MgAgCl3 [P-31m], (10-10) surface plane, thickness t = 17.0 Å by LDA → conduction band minimum below the vacuum level 4.3 eV
RbMgAgTe2, (100)-oriented film, thickness: approx. 9 Å by r2SCAN → conduction band minimum below the vacuum level 2.5 eV
CaHgO2 [P6_3/mmc], (11-20) surface plane, thickness t = 5.3 Å by LDA → conduction band minimum below the vacuum level 2.8 eV
Lu2S2Te [Immm], (010) surface plane, thickness t = 13.1 Å by HISS → conduction band minimum below the vacuum level 3.2 eV
melilite-type Ba2CuGe2O7, (100) surface plane, thickness t = 8.5 Å by PBEsol → conduction band minimum below the vacuum level 3.6 eV
GaAl4PAs4 [Imm2], (100) surface plane, thickness t = 8.0 Å by HSE12s+SOC → conduction band minimum below the vacuum level 4.0 eV
Sc2V2O7 [C2/m], (010) surface plane, thickness t = 13.3 Å by r2SCAN+D3(BJ) → conduction band minimum below the vacuum level 3.3 eV
BeH2 [I-42d], (110) surface, 11.1 Å film by LDA → conduction band minimum below the vacuum level 2.5 eV